DFT results

amorphous InGaZnO4 of low density (5.24 g/cm³), Ga atom (neighbours O at 1.85, 1.87, 1.96 and 2.11 Å; H at 1.61 Å; nearest metal Ga at 2.72 Å; 1.61 Å from the defect) at interstitial H (charge -1; as H on metal; nearest metals Ga at 1.6 Å, Ga at 1.8 Å, Ga at 2.6 Å, Zn at 2.7 Å and Zn at 3.4 Å) / LAK ΔSCF on r2SCAN geometries (remark: not checked against measurements; a learned potential made the glass; usually not the lowest form at this charge; without the cell's charged background, about 0.2 eV higher per unit of positive charge) / Ga 2p chemical shift in binding energy, referenced to the average of all Ga sites in the defect-free film: -0.22 eV